First-principles data

We ran GFN1-xTB (tight binding) on α-elemental tin and found that its ΔE with respect to the β-tin structure is 642.6 meV per atom.

When Si (elemental silicon) [#139] is calculated with SCC-DFTB (tight binding) (remark: doubtful: it relaxed to a cell whose proportions differ from the given one's by over 8%), the ΔE with respect to the β-tin structure is 352.3 meV per atom.